1. CaHI2 (C2/m, No. 12): r2SCAN+rVV10 hole effective mass at 5° from the normal to the bc plane 1.3 m_0, effective hole mass parallel to b 2.4 m_0, m* of holes at 5° from the c-axis 2.5 m_0
2. CaCu3Se3 (R-3, No. 148): DFT (r2SCAN) ⟨V_Bader⟩(Ca) 13.5 Å^3, ⟨V_Bader⟩(Cu) 13.9 Å^3, ⟨V_Bader⟩(Se) 28.8 Å^3